Computed values

HSE06 ΔSCF on r2SCAN+rVV10 geometries predicts that a Hf atom (in C6H17HfN2O; bonded to 2 N and O, and to 2 O of the surface) of the adsorbed product of the step O-Hf(NEtMe)3* + H2O → O-Hf(NEtMe)2(OH)* + HNEtMe (earlier: Hf(NEtMe)4 binds at O-H and loses NEtMe as HNEtMe) on hydroxylated monoclinic HfO2(-111), with 2.3 terminal OH and 2.3 bridging OH per nm² (coverage 0.76 per nm²) (remark: its lab check passed, but had no case like this; its calibration, in a metal, may not carry over; the product may have lower forms; less sure for a transition metal in a compound) has a core-level Hf 4f7/2 binding energy (from the vacuum level of the adsorbate-free surface, calibrated to one measured line) of 20.79 eV.